[ωB97M-V//ωB97X-D3(BJ)] gas-phase DEA reaction GeH2F + e⁻ → GeHF⁻ + H (remark: not checked against measurements): minimum energy thermochemically required for the reaction at 0 K = 0.88 eV
[CCSD(T)//ωB97X-D3(BJ)] electron-impact polar dissociation of In(SH) gas to SH⁻ + In⁺ (remark: not checked against measurements): minimum energy thermochemically required for the reaction at 0 K = 6.69 eV